At the r2SCAN level, monoclinic Sc6PTe3S2 (space group C2/m) shows a C46 of 17.9 GPa.
According to r2SCAN, monoclinic BaCa(BO3)F (space group Cm) has a C11 of 123 GPa, a C12 of 55.0 GPa, a C13 of 49.3 GPa, a C22 of 154 GPa, a C23 of 45.5 GPa and a C33 of 128 GPa.
At the r2SCAN level, tetragonal NbRu (remark: elastically unstable) shows a C11 of 235 GPa, a C12 of 285 GPa, a C13 of 203 GPa, a C33 of 307 GPa, a C44 of 68.3 GPa and a C66 of 56.7 GPa.
According to r2SCAN, tetragonal Cu2AuZn (space group P4/mmm) has a C11 of 183 GPa, a C12 of 132 GPa, a C13 of 132 GPa, a C33 of 178 GPa, a C44 of 64.9 GPa and a C66 of 61.2 GPa.
According to r2SCAN+rVV10, tetragonal Y3Sb2As (space group I4/mmm) has a C11 of 125 GPa, a C12 of 61.7 GPa, a C13 of 21.1 GPa, a C33 of 170 GPa, a C44 of 32.2 GPa and a C66 of 74.6 GPa.
According to r2SCAN+U+rVV10, triclinic MnMo2F12 (space group P-1) has a C24 of 4.1 GPa, a C25 of 0.1 GPa, a C26 of 0.4 GPa, a C34 of 2.4 GPa, a C35 of -2.6 GPa and a C36 of 2.5 GPa.
According to r2SCAN, monoclinic SrBiO2(NO3) (space group Cm) has a C46 of -0.8 GPa.
At the r2SCAN level, monoclinic BaCrThN4 (space group P21/m) shows a C44 of 22.9 GPa, a C55 of 30.9 GPa, a C66 of 8.5 GPa, a C15 of -14.0 GPa, a C25 of 0.6 GPa and a C35 of -11.8 GPa.